Simulation summary

vdW-DF3-opt2 predicts that cubic rhodium germanide RhGe$_2$ (space group Fm$\bar{3}$m) has a bulk modulus of 132 GPa. DFT (LDA) gives tetragonal intermetallic Co$_2$PtPd (space group P4/mmm) a C13 of 191.0 GPa, a C33 of 345.8 GPa, a C44 of 153.8 GPa, a maximum site-projected spin moment of 1.847 μ_B, a magneto-crystalline anisotropy energy per atom (positive values indicate an easy axis) of 0.462 meV/atom and a magneto-crystalline anisotropy energy (MAE) per volume (positive values favour an easy axis) of 5.928 MJ/m³. DFT (r2SCAN) gives scheelite-type PbWO4 (space group I41/a) a hole effective mass (harmonic mean over directions) of 1.424 m_0. MS0 predicts that Cr2ZnN (space group P63/mmc) has a heat of formation of 0.0 eV/atom. DFT (PBEsol) gives NbPt3 (space group I4/mmm) a heat of formation of -0.7 eV/atom. PET-OMAD-S (machine-learned potential) gives BaRh2S6 (space group P-31m) a heat of formation of -0.6 eV/atom. DFT (LDA) gives monoclinic Cs$_2$BiSbO$_4$ (space group C2) a heat of formation of -1.5 eV/atom. DFT (r2SCAN) predicts that orthorhombic Ni$_2$GeSi (space group Pmc2$_1$) (under uniaxial strain of -0.8% in the [100] direction) has a first-shell Ni bond distance (max.) of 2.746 angstrom. In experiments on unstrained SiC (4H, P63mc), the band gap is 3.23 eV (approximate). r2SCAN+D4 predicts that 87R-SiC (under biaxial strain of +0.8% in the (0001) plane) has a calculated band-gap energy of 2.3 eV. PET-OMAD-S+D3(BJ) (machine-learned potential) predicts that monoclinic TiS$_2$Br$_2$ (space group C2/m) has a G$_{Hill}$ of 18.25 GPa, a Young's modulus E in the Hill approximation of 45.63 GPa and an isotropic Poisson ratio (VRH) of 0.250. hybrid DFT (HSE06) predicts that trigonal lithium manganese oxide Li$_{14}$Mn$_2$O$_9$ (space group P$\bar{3}$) has a calculated band-gap energy of 3.9 eV. MACE-MPA-0 (machine-learned potential) gives TaMoC2 (space group P-6m2) a heat of formation of -0.2 eV/atom.